First-principles data

an isolated Pd adatom at a close-packed step edge of Rh(100) was studied in PBEsol (remark: the same calculation in r2SCAN+rVV10 missed its lab check on metal adatoms), where its adsorption energy at the base of the step, with respect to an isolated atom (negative means binding) equals -4.635 eV.
The reaction PH3(g) → PH2* + H* (dissociative adsorption; PH2 goes to the Si atom and H to the Ge atom) at the two atoms of one dimer (bare Si and bare Ge) on clean Si0.5Ge0.5(001)-2×1, strained to the lattice of Si (−2.0%) (2.36 nm² cell) was studied in transition-state theory on HSE06-D3(BJ)//r2SCAN+rVV10 (remark: r2SCAN+rVV10 missed its lab check on barriers; one random arrangement of the alloy), where its log10 of the rate constant in s⁻¹ from the adsorbed state at 800 °C equals 8.1 and its log10 of the rate constant in s⁻¹ from the adsorbed state at 1000 °C equals 8.8.
Within r2SCAN, an O atom (bonded to 1 In, 1 Ga and 1 Zn; 3.45 Å from the defect) at an O vacancy (charge 0; the missing O was bonded to 3 Ga; nearest metals Ga at 1.4 Å, Ga at 1.7 Å, Ga at 2.4 Å, Ga at 3.5 Å and In at 3.6 Å) in amorphous InGaZnO_x (In/Ga/Zn molar ratio 1/4/1) (remark: not checked against measurements; a learned potential made the glass; with the core hole its sign may differ) is found to have an initial-state contribution to the O 1s binding energy shift from the average over O atoms in the defect-free film of -0.21 eV and a ΔE_B(O 1s, initial state) with respect to the same site in the defect-free cell of 0.06 eV.
Within LAK on r2SCAN geometries, In2O3 (Ia-3) with I on 2.08% of the O sites (9.5×10²⁰ cm⁻³) (periodic array of neutral dopants, at the undoped r2SCAN lattice, no spin-orbit coupling) (remark: the same calculation in HSE06 missed its lab check) is found to have a rigid-band blue shift of the absorption edge of the undoped host at the same electron density of 1.184 eV, an optical mass m_opt of the unperturbed host bands filled to the same electron concentration of 0.392 mₑ and a bare plasma frequency ω_p of the pristine host under rigid-band n-type doping to the same carrier density of 1.83 eV.
gaseous SeS (name: selenium monosulfide) was studied in G0W0@ωB97X-D3(BJ)//ωB97X-D3(BJ) (remark: not checked against measurements), where its vertical ionization energy from occupied level 7 (counted from the HOMO, degenerate levels as one) equals 20.0 eV, its vertical ionization energy from occupied level 8 (counted from the HOMO, degenerate levels as one) equals 24.1 eV and its vertical ionization energy from occupied level 9 (counted from the HOMO, degenerate levels as one) equals 24.8 eV.
Within transition-state theory on rev-vdW-DF2//r2SCAN+rVV10, the reaction Fe(CO)5 → Fe(CO)4* + CO (neutral ligand's displacement) on hydroxyl-covered α-Al2O3(0001) surface bearing 15.3 bridging OH groups nm⁻² (1.37 nm² cell) (remark: not checked against measurements) is found to have a log10 of the rate constant in s⁻¹ from the adsorbed state at 300 °C of -1.6 and a log10 of the rate constant in s⁻¹ from the adsorbed state at 400 °C of 0.7.
Within optB88-vdW//rev-vdW-DF2, the reaction HfBr2* → HfBr* + Br* on Si-terminated HfSi(210) (axes b < c < a) (remark: this method puts whole depositions too far uphill) is found to have an energy of reaction with all species adsorbed separately of 1.00 eV.
a periodic (110) heterostructure of alternating BaTiO3 and BaSnO3 perovskite layers (3 and 1 cation planes in turn, stress-free, space group Pmm2, pseudocubic axes a ≤ b, single domain at 0 K and fixed strain) was studied in PBEsol (remark: the same calculation in r2SCAN+rVV10 missed its lab check; the cell is polar, so this may be a frozen ferroelectric's response), where its avg. static dielectric constant κ equals 90.9, its total (electronic + ionic) out-of-plane dielectric constant equals 72.7, its static ε_r (E ∥ a) equals 124, its static permittivity in the b direction equals 124 and its static dielectric constant along c equals 23.8.